Simulation summary

ZnCdSb8 (P-1) | PBEsol | average volume per atom: 29 Å3/atom
C4H12Br4CuN2 (C2/c), at 9 GPa | HSE06+D3 | average volume per atom: 9 Å3/atom
Ca₂BiInS₅ (Cmc2₁, #36), pressurized to 6 GPa | PBEsol | average volume per atom: 21 Å3/atom
spinel MgTi₂O₄ | r²SCAN | average volume per atom: 11 Å3/atom
NiPtAl₁₂ (P1̄, #2) | r²SCAN | average volume per atom: 15 Å3/atom
Ta₃Ni₄ (I4/mmm, #139), under biaxial strain of -0.8% in the (110) plane | PBEsol | average volume per atom: 13 Å3/atom
HfZrSi₄C₆ (Cm, #8), under biaxial strain of -1% in the (001) plane | r²SCAN | average volume per atom: 12 Å3/atom
Ba₂ZnSeO₆ (Fm3̄m, #225), uniaxial strain ∥ [001]: +2.4% | SevenNet-0 (machine-learned potential) | average volume per atom: 13 Å3/atom
HfRh2Cu (P4/mmm) | LAK | average volume per atom: 15 Å3/atom
CaMnRhP₂ (I4̄m2, #119) | MACE-MPA-0 (machine-learned potential) | average volume per atom: 16 Å3/atom
Zr5In3 (Cmmm) | PBEsol | average volume per atom: 21 Å3/atom
CrRu₂Ir₆ (C2/m, #12), under biaxial strain of -0.8% in the (001) plane | r²SCAN | average volume per atom: 14 Å3/atom
Rb₂NaNF₆ (Fm3̄m, #225) | r2SCAN+D3(BJ) | average volume per atom: 14 Å3/atom
InAl2N2Sb (P3m1) | r²SCAN | average volume per atom: 18 Å3/atom
Au5In (P2/m) | PBEsol | average volume per atom: 18 Å3/atom
Ti2Ta2Se7Te (Pm) | rev-vdW-DF2 | average volume per atom: 22 Å3/atom